Computed values

MgCN2 (magnesium cyanamide) [#194], at 600 K by r²SCAN -> frequency at 50% cumulative lattice thermal conductivity for 100 nm grains 177 cm⁻¹, frequency at 90% cumulative lattice thermal conductivity for 100 nm grains 292 cm⁻¹
cesium beryllium chromium sulfide (Cs2BeCrS4) [#70] by r2SCAN+rVV10 -> average self-force constant of Cs 28 N/m, average self-force constant of Be 110 N/m, average self-force constant of Cr 313 N/m, average self-force constant of S 129 N/m